First-principles data

SrMn2F6 (space group P-31m) | DFT-PBEsol | elastic stiffness c44: 33.23 GPa | maximum local spin moment: 4.351 μ_B | Poisson's ratio (Hill): 0.350 | speed of sound (longitudinal, polycrystalline): 4.989 km s⁻¹ | speed of sound (shear waves, polycrystal): 2.393 km s⁻¹ | Debye temperature from elastic wave velocities: 324.6 K
Mg6NiPtPd4 (space group I4/mmm), +1.6% uniaxial strain along [001], other dimensions held | DFT-HSE06 | theoretical electronic band gap: 0.00 eV
HfMoWO₈ (space group P3m1, trigonal) | HSE06+D3 | ρ_calc: 5.369 g/cm³ | average distance from each atom to its closest neighbor: 1.779 Å | unit-cell parameter a: 5.835 Å | lattice parameter c: 6.150 Å | mean separation ⟨d⟩ between tungsten and its 4 closest neighbors: 1.774 Å | mean separation ⟨d⟩ between molybdenum and its 4 closest neighbors: 1.754 Å
SrCaC₄N₄S₄ (space group C2, monoclinic) | vdW-DF-cx | theoretical electronic band gap: 3.66 eV
MgCdSeS (space group I41md) | DFT-PBEsol | hole effective mass (harmonic mean over directions): 0.400 m_e | G_Hill: 39.85 GPa | modulus of elasticity (Hill average): 101.4 GPa | maximum zone-centre phonon frequency ω_max of the modelled cell: 265.9 cm-1 | ΔE_mix vs. I41/amd MgCdS₂ and I41/amd MgCdSe₂: 9.888 meV/atom | Poisson's ratio (Hill): 0.272
InGa₃AsSb₃ (space group P3m1, trigonal), keeping the InGa₃PSb₃ lattice | DFT (LDA) | mean density of states in a window of roughly ±0.2 eV centred on E_F: 0.067 states/eV per atom
VMoN (space group P31m, trigonal), keeping the TiMoN lattice | OFR2 | theoretical electronic band gap: 0.00 eV
TiAl₃ (space group Fmmm, orthorhombic) | HSEsol | theoretical electronic band gap: 0.00 eV [expt.: TiAl3 (phase not stated): band gap 0 eV (metallic, no gap)]
γ-Ge₃N₄ (space group Fd-3m, cubic), under 2.5 GPa | DFT-PBEsol | static ε_r: 15.4 [expt.: Ge3N4 (amorphous): static permittivity 8 (CVD film)]
YZrIr2Al (space group I-4m2) | r²SCAN+rVV10 | mean density of states in a window of roughly ±0.2 eV centred on E_F: 0.707 states/eV per atom
Ru₃CdAl₄ (space group Pmmm, orthorhombic) | r²SCAN+SOC | average volume per atom: 14.1 Å³/atom
KNaAu2S2 (space group Amm2) | DFT-r2SCAN (remark: without LO-TO splitting) | ω_max(Γ): 328 cm-1